Crystal	Space group	System	Theory	Largest eigenvalue of the on-site force-constant matrix (all other atoms held fixed) [eV/Å²]	Intermediate principal value of the onsite force-constant tensor Φii (all other atoms clamped) [eV/Å²]	Minimum principal value of the onsite force-constant tensor Φii (all other atoms clamped) [eV/Å²]
o-HfO2	Pca2_1	carbon at the oxygen position next to strontium at the hafnium position, charge -1, at a 3-fold site of O, C1 symmetry, atom: the defect's C, with 1 O, 3 Hf and 1 Sr as neighbours	r2SCAN meta-GGA	28.7	19.1	7.25
wurtzite AlN	P63mc	B on Al's site next to Mg on Al's site, charge 0, Cs symmetry, atom: the defect's B, with 3 N as neighbours	r2SCAN meta-GGA	32.4	24.7	17.1